First-principles data

Calculations on substitutional N on the O site in amorphous In-Ga-O (In:Ga = 1:2) (charge +1, as N bonded to an O, with O bonded to Ga at 1.93 Å, In at 2.20 Å, In at 2.40 Å, and N bonded to Ga at 1.84 Å, Ga at 1.90 Å, In at 2.42 Å) with DFT (r2SCAN) (remark: a learned potential made the glass) yield an O–N distance of 1.482 angstrom, a wavenumber of the highest harmonic normal mode of the defect in a frozen host of 919 cm^-1, a Bader charge q_Bader of that O of -0.92 e and a Bader charge q_Bader of that N of -0.92 e.
With DFT (r2SCAN), we obtain for the N_O defect in a-In-Ga-Zn-O with a cation ratio of In:Ga:Zn = 1:2:1 (charge +1, as N bonded to an O, with O bonded to Ga at 1.92 Å, In at 2.23 Å, Zn at 2.37 Å, and N bonded to Zn at 1.90 Å, Zn at 1.93 Å, Zn at 2.01 Å) (remark: a learned potential made the glass) an O–N distance of 1.582 angstrom, a wavenumber of the highest harmonic normal mode of the defect in a frozen host of 690 cm^-1, a Bader charge q_Bader of that O of -0.94 e and a Bader charge q_Bader of that N of -0.87 e.